Computed values

hydroxylated bixbyite In2O3(111), with 3.4 bridging OH per nm², surface In atom (bonded to 5 O, and to N of the adsorbate; 1.6 Å below the adsorbate-free surface's top heavy atom) beside the adsorbed product of the step O-H* + ZrCp(NMe2)3 → O-Zr(C5H5)(NMe2)2* + HNMe2, coverage 0.56 per nm²; r²SCAN ΔSCF on r²SCAN+rVV10 geometries (remark: its lab check passed, but had no case like this; its calibration, in a metal, may not carry over; the product may have lower forms); In 3d5/2 BE (vs. E<sub>vac</sub> of the adsorbate-free surface, one-point calibration to experiment): 448.45 eV
gaseous GaH2(NMe3), name: dihydrido(trimethylamine)gallium; G0W0@ωB97X-D3(BJ)//ωB97X-D3(BJ) (remark: not checked against measurements); E<sub>B</sub> of occupied level 1 (numbered from the HOMO, degenerate levels grouped): 6.4 eV; E<sub>B</sub> of occupied level 2 (numbered from the HOMO, degenerate levels grouped): 9.7 eV; E<sub>B</sub> of occupied level 3 (numbered from the HOMO, degenerate levels grouped): 10.2 eV; E<sub>B</sub> of occupied level 4 (numbered from the HOMO, degenerate levels grouped): 10.5 eV; E<sub>B</sub> of occupied level 5 (numbered from the HOMO, degenerate levels grouped): 13.3 eV; E<sub>B</sub> of occupied level 6 (numbered from the HOMO, degenerate levels grouped): 13.8 eV